At the r2SCAN on r2SCAN+rVV10 geometries level, a surface Co atom (bonded to H and 9 Co, and to C of the adsorbate; level with the adsorbate-free surface's top heavy atom) beside the adsorbed product of the step NMe2* → MeN=CH2* + H* (earlier: NMe2 is adsorbed alone) on bare Co(0001) (coverage 1.19 per nm²) (remark: the product may have lower forms) shows a ground-state partial charge on Co from Bader analysis of 0.06 e, a Co Bader charge (core-hole state, incl. hole charge) of -0.04 e, a ground-state local spin moment of Co of 1.68 μB and a spin moment on the cobalt atom in the core-hole final state of 0.45 μB.